{"compound": "amorphous SiO2 surface with an OH density of 4.1 nm⁻²", "system": "reaction O-H* + O-Fe(iPr-amd)* → (O)2Fe* + HiPr-amd (later ligand exchange; following O-H* + Fe(iPr-amd)2 → O-Fe(iPr-amd)* + HiPr-amd; the grafted Fe is bonded to one O of the surface; iPr-amd = N,N'-diisopropylacetamidinato), 1.45 nm² cell", "method": "transition-state theory on ωB97M-V//r²SCAN+rVV10", "remark": "r2SCAN+rVV10 missed its lab check on barriers; a lower path may exist; may be largely strain; one patch of a glass that a learned potential made; the products lie above the transition state", "log10 of the rate constant of crossing the barrier in s⁻¹ (100 °C)": 11.1, "log10 of the rate constant of crossing the barrier in s⁻¹ (200 °C)": 11.4, "log10 of the rate constant of crossing the barrier in s⁻¹ (300 °C)": 11.6, "log10 of the rate constant of crossing the barrier in s⁻¹ (400 °C)": 11.8}